Calculated properties

With r2SCAN, we obtain for Cr₂W₅ (No. 12) (ε_biax = +1.2% in the (010) plane) a maximum distance from W to its first-shell neighbors of 3.181 angstrom and an out-of-plane strain ε_⊥ for the (010) orientation of -0.847 %.
With r2SCAN, we obtain for TaW₃ (No. 71) (ε_biax = +1.5% in the (100) plane) a maximum distance from W to its first-shell neighbors of 2.820 angstrom and an out-of-plane strain ε_⊥ for the (100) orientation of -1.108 %.
Calculations on Ta3W2Mo3 (Immm) with r2SCAN yield a maximum distance from W to its first-shell neighbors of 3.204 angstrom.
Calculations on WMoRuNi (Pmm2) (+1.6% uniaxial strain along [010]) with r2SCAN yield a maximum distance from W to its first-shell neighbors of 2.752 angstrom and a mean lateral strain ε_lat of -0.483 %.